We ran DFT-HSE06 on interstitial C near the interface of SiO2 on 4H-SiC(1-100) (1.0 Å into the amorphous SiO2 from interface 2, bonded to 1 C + 3 Si at charge +2, bonded to 1 C + 2 Si at charge -2) (remark: one site in one model; a metastable level; includes a wider rearrangement of the stack; the defect moves or rebonds away from this site; not converged with the cell's size; this method missed its lab check) and found that its (+1/0) charge transition level above the VBM of 4H-SiC is 0.01 eV, its depth of the +1/0 charge transition level below the conduction band edge of 4H-SiC is 3.13 eV, its E(+1/0) − EV, with EV of amorphous SiO2 is 2.48 eV and its Ec − E(+1/0), amorphous SiO2 is 4.99 eV.